Q: What does DFT (PBEsol) give for a neutral missing At atom (V<sub>At</sub>) in La<sub>2</sub>Cl<sub>5</sub>At (space group Pm, #6) (32 atoms/cell)?
A: The total spin magnetic moment of the cell is 1 μB and the maximum spin magnetic moment on a single atom is 0.150 μB.

Task: estimate the HSE06 hybrid DFT result for Cs2Rb2Na4SeS3 (space group I4mm).
Answer: excess enthalpy over a mechanical mixture of P4mm CsRbNa<sub>2</sub>S<sub>2</sub> and P4mm CsRbNa<sub>2</sub>Se<sub>2</sub> 1.802 meV per atom

Task: estimate the sX-LDA result for BeHgZnTe<sub>3</sub> (0 1 0) (space group Imm2, #44) (film thickness 8.5 Å).
Answer: calculated band gap 1.76 eV

Q: What does DFT-LDA give for Sr<sub>4</sub>RuGaO<sub>8</sub> (space group Cmmm, #65) (remark: not the ground state)?
A: The maximum spin magnetic moment on a single atom is 1.390 μB.